First-principles data

* rock-salt yttrium nitride (Fm-3m): DFT-HSE06 formation energy from the elements -1.8 eV per atom; vs measured: formation enthalpy -71.5 kcal/mol (fcc, 298 K)
* C1 Co1 Nd2 (Immm): DFT-r2SCAN formation energy from the elements -0.2 eV per atom
* Ir1 Mg1 Y1 (Pnma): DFT-r2SCAN formation energy from the elements -0.7 eV per atom
* F1 Ga1 O1 (Cmmm): DFT-HSE06 formation energy from the elements -2.3 eV per atom
* Al2 Ce1 Cu4 (I4/mmm): DFT-r2SCAN formation energy from the elements -0.3 eV per atom
* Al1 O3 Rb3 (C2/m): DFT-r2SCAN formation energy from the elements -2.1 eV per atom
* In2 Pr1 Sn1 (P4/mmm): DFT-r2SCAN formation energy from the elements -0.6 eV per atom
* F2 Na1 O2 V1 (P21): r2SCAN+rVV10 formation energy from the elements -2.8 eV per atom